{"compound": "Ti4N4SO", "space_group": "Cm", "system": "strained +4.5% in shear between [100] and [010]", "method": "HSEsol", "theoretical VBM–CBM gap [eV]": 2.7}
{"compound": "GaInY2O6", "space_group": "P-6m2", "system": "at 3 gigapascals", "method": "revPBE", "atomic volume [A^3/atom]": 14}
{"compound": "AlInCu2O4", "space_group": "C2/m", "system": "under biaxial strain of +1% in the (010) plane, other dimensions fixed", "method": "PBEsol", "remark": "doubtful", "hole effective mass (harmonic mean over directions) [mₑ]": 3.247}
{"compound": "AlScBi2O6", "space_group": "P4/mmm", "method": "PBEsol", "heat of formation [eV atom⁻¹]": -2.1}
{"compound": "In3GaP4", "space_group": "P-43m", "system": "-2% biaxial strain in the (001) plane", "method": "PBEsol", "hole effective mass (harmonic mean over directions) [mₑ]": 0.156, "energy relative to the unstrained structure [meV/atom]": 6.231, "direction-averaged in-plane stress σip (positive for tension) [GPa]": -2.101}
{"compound": "Ni2Co2RuSi10", "space_group": "I4mm", "system": "(001)-plane biaxial strain: -0.75%", "method": "PW91", "density of electronic states g(E) within roughly 0.4 eV on either side of the Fermi level [states/eV per atom]": 0.286}
{"compound": "Cr4CoFeO8", "space_group": "Imm2", "method": "r2SCAN", "magnetic moment per atom [Bohr magnetons per atom]": 0.1}
{"compound": "ZnMg", "space_group": "P-6m2", "method": "PBE", "density of electronic states g(E) within roughly 0.2 eV on either side of the Fermi level [states/eV per atom]": 0.317, "mean carrier speed at the Fermi energy [10⁵ m/s]": 11.14, "ΔE (vs. P63/mmc phase) [meV/atom]": 63.22}